DFT results

## tetragonal SmBi<sub>2</sub>O<sub>4</sub>Cl in P4/mmm, mobile electrons
HSE results
S at carrier concentration 1e+18 cm⁻³ and T = 600 K: -431 uV/K
S at carrier concentration 1e+19 cm⁻³ and T = 600 K: -239 uV/K
S at carrier concentration 1e+20 cm⁻³ and T = 600 K: -85 uV/K

## KFeMo2O8 in P-3m1
r²SCAN+U results
magnetic moment per atom: 0.00 μ_B/atom

## orthorhombic Cs<sub>2</sub>IrOCl<sub>5</sub> in Cmcm, at 300 K
r²SCAN+rVV10 results
frequency at 50% cumulative lattice thermal conductivity: 22 cm-1
frequency at 90% cumulative lattice thermal conductivity: 61 cm-1

## CsNaTiO3 in Cmcm, at 600 K
r²SCAN results
lattice thermal conductivity (k<sub>L</sub>): 2.4 W/mK
lattice thermal conductivity κ<sub>l</sub> in the absence of isotopic disorder: 2.4 W/mK
lattice thermal conductivity at a crystallite size of 100 nm: 2.1 W/mK
phonon thermal diffusivity D<sub>ph</sub>: 0.98 mm²/s
isochoric heat capacity Cv: 2.47 MJ/(m³ K)
heat-capacity-weighted mean anharmonic linewidth relative to frequency (%): 6.1

## monoclinic BaPt<sub>4</sub>As<sub>6</sub> in C2/c
HSE06+SOC results
intrinsic electron or hole concentration at 300 K: 4.8e+13 cm^-3
intrinsic electron or hole concentration at 600 K: 7.8e+16 cm^-3
intrinsic electron or hole concentration at 900 K: 1.4e+18 cm^-3

## tetragonal Ag<sub>2</sub>FeGeS<sub>4</sub> in I-4, at 300 K
r²SCAN results
lattice thermal conductivity (k<sub>L</sub>): 0.89 W/mK
lattice thermal conductivity κ<sub>l</sub> in the absence of isotopic disorder: 0.89 W/mK
lattice thermal conductivity at a crystallite size of 100 nm: 0.71 W/mK
phonon thermal diffusivity D<sub>ph</sub>: 0.50 mm²/s
isochoric heat capacity Cv: 1.77 MJ/(m³ K)
heat-capacity-weighted mean anharmonic linewidth relative to frequency (%): 4.2

## melilite-type Er<sub>2</sub>Be<sub>2</sub>GeO<sub>7</sub>
HSE results
ε<sub>∞</sub>: 3.40
index of refraction: 1.84
optical anisotropy Δn: 0.036
optical reflectivity at photon energies below E<sub>g</sub>: 0.088
optical polarizability: 13.5 Å³ per formula unit

## orthorhombic CuCoSnS<sub>4</sub> in Imma
r²SCAN results
centroid of the Cu-projected phonon DOS: 121 cm-1
centroid of the Co-projected phonon DOS: 236 cm-1
centroid of the Sn-projected phonon DOS: 149 cm-1
centroid of the S-projected phonon DOS: 283 cm-1